Compound & Space group & System & Theory & Remark & Result \\
\hline
the reaction SiH3N(CH3)2* → SiH2N(CH3)2* + H* on Ni-terminated δ-Ni2Si(100) (axes b < a < c) precovered with 2.9 CH2CHCH2 per nm² & - & 1.05 nm² cell & r2SCAN+rVV10//rev-vdW-DF2 & the same calculation in rev-vdW-DF2 missed its lab check on clean surfaces' barriers; the layer rearranges into a higher form than its reference, and a lower one may exist; it may split as it lands; the top lies below the separated reactants or products & activation energy (E$_{a}$) relative to the adsorbed reactant state -0.14 eV \\
clean Si(001)-2×1 at an in-plane strain of +1.5% & - & neutral Bi atom on Si's site, 2.44 nm² supercell & HSE06-D3(BJ)//r2SCAN+rVV10 & r2SCAN+rVV10 missed its lab check; its electronic state is in doubt; the reference's carrier lies at the surface, so it depends on that one's depth & segregation energy from the ninth to the sixth atomic layer, negative if favourable -0.15 eV \\
titanium diboride (TiB$_{2}$) & P6/mmm & vacancy-assisted Li migration, substituting for Ti, as a complex with a vacant Ti site & PBEsol on r2SCAN geometries & not checked against measurements; activation energies built on it missed their lab check & migration energy in the (001) plane 5.11 eV; upper limit on the migration energy for diffusion in all three dimensions 8.66 eV; energy of the highest solute–vacancy exchange transition state above the lowest-energy solute–vacancy pair 1.70 eV \\
reaction ZrI$_{4}$* + H* → ZrI$_{3}$* + HI* on Al-terminated D023-ZrAl$_{3}$(110) & - & - & harmonic transition-state theory on optB88-vdW//rev-vdW-DF2 & the same calculation in rev-vdW-DF2 missed its lab check on barriers; the saddle is only one stage's, and another may be higher; DFT didn't follow the whole path & log10 of the forward rate coefficient in s⁻¹ per surface site at 200 °C, for unit coverages of the reactants -9.9; log10 of the forward rate coefficient in s⁻¹ per surface site at 300 °C, for unit coverages of the reactants -5.8; log10 of the forward rate coefficient in s⁻¹ per surface site at 400 °C, for unit coverages of the reactants -2.9; log10 of the reverse rate constant in s⁻¹ at 300 °C, per site at unit coverages 9.8 \\
otherwise H-covered Ge(001) with a (2×1) reconstruction & - & reaction SiHCl3(g) → SiHCl2* + Cl* (dissociative adsorption; SiHCl2 goes to the Ge atom and Cl to the Sn atom) at neighbouring atoms of two dimers in one row (bare Ge and bare Sn), 2.56 nm² supercell & r2SCAN+rVV10 & this method missed its lab check on barriers & activation energy from the adsorbed state 0.43 eV; apparent barrier referenced to separated reactants -0.07 eV; reverse barrier height E$_{b}$,rev 1.59 eV; ΔE‡_overall, largest rise from any state to a subsequent one 0.43 eV \\
Cr solute at the Σ5(310)[001] STGB in fcc Ir & - & substituted for the most compressed Ir atom, one solute atom per 0.94 nm² of grain boundary & r2SCAN meta-GGA & this method missed its lab check & solute binding energy relative to a substitutional site in bulk Ir, negative if bound -0.10 eV \\
alpha-aluminum(III) oxide & R-3c & Ag$_{\mathrm{Al}}$, total spin moment of 1 μB in the +1 charge state and 2 μB in the 0 charge state & DD-r2SCAN & such values missed their lab check & E$_{em}$ for electron capture at q = +1 (vertical, if radiative) 6.89 eV; vertical defect-to-conduction-band transition energy, initial charge 0 9.25 eV; vertical photoluminescence energy for hole capture at charge 0 0.90 eV; vertical valence-band-to-defect transition energy, initial charge +1 3.26 eV \\
Si$_{2}$N$_{2}$O (amorphous, surface groups per nm²: 1.7 NH$_{2}$, 3.4 OH, 3.4 NH) & - & etch step (*NH)(*O)SiF2 + HF(g) + H2O(g) → (*NH)SiF3 + *OH + H2O(g) (HF breaking the Si-O back bond, with H2O as the proton's relay; once the site has reacted with 1 HF), at the Si initially bonded to F at 1.58 and 1.60 Å, O at 1.62 Å and N at 1.68 Å, breaking its 1.62 Å bond, 1.18 nm² cell & RPBE//r2SCAN+rVV10 & not checked against measurements; its edge-sharing tetrahedra may be unusually reactive; one patch of a glass that a learned potential made; one site of one small amorphous model; the surface is metastable, as it has a lower form & overall reaction energy (isolated reactants to isolated products) -0.22 eV; energy of reaction from infinitely separated reactants to surface-bound products prior to desorption -0.04 eV \\
amorphous In-Ga-Zn oxide (In:Ga:Zn = 2:1:3) & - & O atom (bonded to 2 In, 1 Ga and 1 Zn; to 1 In, 1 Ga and 1 Zn without the defect; 3.89 Å from the defect) at interstitial H (charge -1; as H on metal; nearest metals Ga at 1.6 Å, Zn at 1.9 Å, Zn at 3.1 Å, In at 3.2 Å and In at 3.3 Å) & LAK on r2SCAN geometries & such values missed their lab check; a learned potential made the glass; usually not the lowest form at this charge; includes a lasting rearrangement of the glass & C_Q(¹⁷O) 3.07 MHz \\
reaction Rh(cyclo[CH2CH2CHCHCH2CHCHCH])(EtCp)* → Rh(EtCp)* + cyclo[CH2CH2CHCHCH2CHCHCH]* on Rh(100) & - & - & r2SCAN+rVV10//rev-vdW-DF2 & this method puts whole depositions too far uphill; a bond is so stretched that an adsorbate may be little more than its pieces & ΔE$_{r}$ (each adsorbed species calculated separately) -0.43 eV \\
amorphous In-Ga-Zn oxide (In:Ga:Zn = 3:2:1) & - & Zn atom (bonded to 5 O at 1.99 to 2.27 Å), defect-free, quenched sample 3 & LAK on r2SCAN geometries & such values missed their lab check; a learned potential made the glass & ⁶⁷Zn quadrupole coupling C_Q (eQV_zz/h) 8.0 MHz \\
amorphous Al2O3 on amorphous InGaZn4O7 & - & Zn atom (bonded to 1 N at 1.88 Å and 2 O at 1.96 to 2.11 Å; bonded to the added N; 2.8 Å into the amorphous InGaZn4O7 from the interface) at an O vacancy with added N (charge -1; 2.1 Å into the amorphous InGaZn4O7 from the interface) in a stack & HSE06 hybrid DFT & one small model of the interface & IAO-derived net atomic charge q(Zn) in the ground state 1.44 e \\
(001)-oriented polar orthorhombic Hf$_{0.5}$Zr$_{0.5}$O$_{2}$ (space group Pca2_1) between short-circuited titanium-terminated TiN(111) electrodes & - & 8 cation planes thick, ordered alloy, rock-salt TiN strained to fit the film, abrupt single-domain model, polarization counted from cubic fluorite, with 1/2 N added for each outermost cation at its top interface & TASK on r2SCAN+rVV10 geometries & not checked against measurements; a band edge is near the Fermi level in r2SCAN+rVV10, so carriers may spill into the film; electrons in the film probably pin an interface's barrier; such voltages were far off in lab checks, mostly with the wrong sign & V$_{built}$-in (top-electrode minus bottom-electrode electron barrier, zero electric displacement) 0.07 V \\
crystalline GaAlAs$_{2}$ (P-4m2) with 3.4×10²⁰ cm⁻³ of Cd impurities at 3.12% Ga-site occupancy & - & periodically doped ordered alloy, neutral impurities, r2SCAN cell parameters from before doping, excluding SOC & LAK on r2SCAN geometries & not checked against measurements & folding-corrected band slope dE/dk at the Fermi surface relative to the undoped band's 0.88; spectral weight of the band crossing E$_{F}$ after unfolding 75 %; Cd character of the band at the Fermi surface 4.7 %; band weight on replaced host atom (undoped, at FS) 0.5 % \\
MeOH adsorbed on AlN(0001), with three F for every four top Al atoms & - & coverage 1.00 × 10¹⁴ cm⁻², molecular state & r2SCAN+rVV10 & the slab has an unscreened polarization field; a bond of the surface opens & Bader charge on the adsorbate (net, positive for electron loss) 0.01 e; ΔE$_{vac}$ on adsorption -0.18 eV \\
a-InGaZnO$_{4}$ (6.9 OH/nm²) & - & surface O atom (bonded to Ga, and to Zr of the adsorbate; 0.6 Å below the adsorbate-free surface's top heavy atom) beside the adsorbed product of the step O-H* + O-Zr(NMe2)3* → (O)2Zr(NMe2)2* + HNMe2 (earlier: Zr(NMe2)4 binds at O-H and loses NMe2 as HNMe2), at a coverage of 0.86/nm² & r2SCAN ΔSCF on r2SCAN+rVV10 geometries & its lab check passed, but had no case like this; one small patch, and a learned potential made the glass; the surface is metastable, as it has a lower form; the product may have lower forms & O 1s core-level binding energy (CLBE, from the surface's pre-adsorption vacuum level, aligned to one measured peak) 534.33 eV; O 1s binding energy shift relative to the substrate peak -0.22 eV; O 1s BE shift from the substrate line (initial-state part only) -0.58 eV; final-state contribution to the O 1s core-level shift relative to the substrate peak 0.36 eV \\
calcium difluoride (CaF$_{2}$) & Fm-3m & Ni$_{\mathrm{Ca}}$-V$_{\mathrm{Ca}}$ complex, at the global minimum of its migration energy profile & r2SCAN meta-GGA & a rival form or path lies close; an unsure charge correction; not checked against measurements & relaxation volume for q = -2, E$_{F}$ at the VBM 9.5 Å³; relaxation volume in charge state -2 with the Fermi level at the conduction band minimum -12.0 Å³ \\
Y,V-codoped polar orthorhombic HfO$_{2}$ (Pca2₁) with 3.12% Y and 3.12% V on the cation sites & - & unstressed, disorder represented by a single Hf$_{30}$YVO$_{64}$ quasirandom cell & r2SCAN meta-GGA & - & one third of the trace of the static dielectric tensor at fixed strain 24.2; static k value along the long a-axis at fixed strain 21.1; low-frequency dielectric constant along [010], clamped cell 26.4; ε$_{33}$^S (static, polar axis c) 25.2 \\
bixbyite yttrium sesquioxide & - & Fe$_{\mathrm{Y}}$, Y site surrounded by 6 O atoms averaging 2.28 Å away, m$_{tot}$(q = +2) = 3 μB, m$_{tot}$(q = +1) = 4 μB & HISS & the host also self-traps holes; such values missed their lab check & vertical valence-band-to-defect transition energy, initial charge +2 2.10 eV \\
amorphous InGaZnO_x (In/Ga/Zn molar ratio 2/1/2) & - & O atom (bonded to 2 In, 1 Ga and 1 Zn; to 3 In and 1 Ga without the defect; 3.30 Å from the defect) at an O vacancy with one H 3.2 Å away (charge -1; as H on metal; the missing O was bonded to 1 In, 1 Ga and 2 Zn; the metals nearest to the vacant site are Ga at 1.5 Å, In at 1.9 Å, Zn at 2.2 Å, In at 3.0 Å and In at 3.6 Å) & HSE06 on r2SCAN geometries & such values missed their lab check; a learned potential made the glass; metals trap two of the electrons, and in HSE06 such forms are almost never as stable as charge +1 & C_Q(¹⁷O) 3.93 MHz \\
m-hafnium(IV) oxide & - & C$_{\mathrm{O}}$-Lu$_{\mathrm{Hf}}$ complex, charge 0, spin 1/2, on the O site with 3 Hf at a mean 2.08 Å, about C1 symmetry, nucleus: Hf with 6 O at 2.07 to 2.27 Å and 1 C at 2.22 Å, 2.22 Å from the atom with the most spin & HSE06 hybrid DFT & the isotropic part lacks core polarization & ¹⁷⁷Hf isotropic hyperfine parameter a$_{iso}$ -20.0 MHz; ¹⁷⁷Hf anisotropic hyperfine parameter b (A∥ = a + 2b) 1.25 MHz \\
tantalum(III) nitride (TaN) & P-62m & interstitial Pd diffusion & RPBE on r2SCAN geometries & not checked against measurements; may not be converged with the cell's size & highest saddle-point energy along the Pd diffusion path relative to bulk Pd 10.34 eV \\
the reaction RuOF4* → RuF4* + O* on Ru(0001) precovered with 5.9 CH3 per nm² & - & 1.02 nm² cell & RPBE//rev-vdW-DF2 & any barrier to entering the layer is left out & apparent activation barrier, referenced to the gas-phase reactant -2.15 eV \\
aqueous [Co(C2H3O2)2(H2O)4]⁺ & - & octahedral, singlet, ligand bound by 2 carboxyl O; ligand, in any protonation state: acetate & ωB97M-V/SMD//B3LYP-D4 with no outer waters & - & intrinsic atomic orbital (IAO) charge of the Co atom 1.48 e; mean intrinsic atomic orbital charge per acetate ligand -0.54 e; mean net charge per inner-sphere water molecule in the intrinsic atomic orbital basis 0.15 e; highest IAO charge on any H atom 0.449 e \\
N on Si's site with added H near the interface of HfO2 on Si(001) & - & 8.2 Å into the Si from interface 2, the lower (001) face of Si against HfO2 & HSE06 hybrid DFT & one site in one model; the passivant doesn't stay bonded at the defect; not checked against measurements & energy released on binding a free H atom, with the defect in charge state 0 both before and after 2.90 eV; binding energy relative to an isolated H atom with the Fermi level at the Si valence band maximum (positive = bound) 2.52 eV; energy required to remove H as a free atom with E$_{F}$ at the center of the Si bandgap 2.90 eV; H binding energy with respect to the isolated atom, Fermi energy at the conduction-band edge of Si (positive if binding is favourable) 2.72 eV \\
gaseous MoCp2Me & - & name: bis(cyclopentadienyl)(methyl)molybdenum & G0W0@ωB97X-D3(BJ)//ωB97X-D3(BJ) & not checked against measurements & binding energy of occupied level 7, counted from the highest, with levels of like energy grouped 9.6 eV; binding energy of occupied level 8, counted from the highest, with levels of like energy grouped 9.8 eV; binding energy of occupied level 9, counted from the highest, with levels of like energy grouped 12.2 eV; binding energy of occupied level 10, counted from the highest, with levels of like energy grouped 12.6 eV; binding energy of occupied level 11, counted from the highest, with levels of like energy grouped 12.7 eV; binding energy of occupied level 12, counted from the highest, with levels of like energy grouped 13.1 eV \\
a free-standing (101) film of 6 cation layers cut from tetragonal (P42/nmc) ZrO2 & - & indexed on a 3.6 × 3.6 × 5.2 Å cell, bare, doped with 2 Nd for Zr and 1 O vacancy per 45 Å² cell, dopants in the middle layers & r2SCAN+rVV10 & not checked against measurements; the doped film is only metastable; the k-mesh can miss a band edge; 4f levels left out & depth of the valence band maximum below the higher of the two surface vacuum levels 7.15 eV; IP (surface with the lower vacuum level) 6.62 eV; electron affinity (E$_{vac}$ − E$_{C}$), higher-E$_{vac}$ face 3.34 eV; E$_{vac}$ − E$_{CBM}$ on the side where the vacuum level is lower 2.81 eV; computed energy gap (counting any surface states) 3.8 eV \\
bare NiAl(110) & - & ordered monolayer of the carboxylic acid C13H10O2 (R-COOH → RCOO* + ½ H2, R = biphenyl-4-yl) & rev-vdW-DF2 & this kind of calculation missed its lab check & most favorable packing density by energy per molecule (3.46 or 4.33) 4.33 molecules/nm² \\
substitutional C on the Se sublattice next to an adjacent V_Se in the same Se sublayer of unsupported monolayer 2H-MoSe$_{2}$ & - & - & r2SCAN+rVV10 + spin-orbit coupling & such values missed their lab check & trap level E$_{t}$ − E$_{v}$ (-2/-1) 1.79 eV; trap depth E$_{c}$ − E$_{t}$ (-2/-1) -0.33 eV; defect level ε(-1/-2) with respect to the vacuum level -3.69 eV \\
Pca2_1 Hf$_{0.5}$Zr$_{0.5}$O$_{2}$ (010) slab in vacuum (6 cation layers) & - & polarization along c, alternating Hf and Zr planes, 1 O replaced by NH per 27 Å² cell on each surface & PBEsol on r2SCAN+rVV10 geometries & not checked against measurements; the bare film is only metastable & reaction energy relative to the bare film per O replaced by NH, with NH$_{3}$ consumed and H$_{2}$O released (negative if favorable) 1.237 eV \\
molybdenum (Mo) & Im-3m & (100) cleavage through a layer of substitutional Fe on Mo sites, Fe areal density 2.52 nm⁻², i.e. 1 per 4 in-plane primitive cells, uncharged cell, interlayer spacing 1.58 Å at the cut & RPBE on rescaled r2SCAN geometries & not checked against measurements; may be of another magnetic state & change in unrelaxed cleavage energy per Fe atom with respect to the pristine crystal -1.02 eV; maximum traction under rigid separation (estimated at the r2SCAN peak-traction opening) 35.8 GPa; peak traction change Δσ$_{max}$/σ$_{max}$,0 relative to the pure crystal (estimated at the r²SCAN peak opening) -3.7 % \\
substitutional N on the O site in amorphous In-Ga-O (In:Ga = 1:5) & - & at an O position whose bonds measured 1.86 and 1.89 Å to Ga and 2.08 Å to In before the defect was introduced & HISS & a learned potential made the glass; not checked against measurements, and a related check on crystals missed; one site in one model; includes a lasting rearrangement of the glass & trap depth E$_{c}$ − E$_{t}$ (-1/+1) 2.24 eV; trap level E$_{t}$ − E$_{v}$ (-1/+1) 2.02 eV \\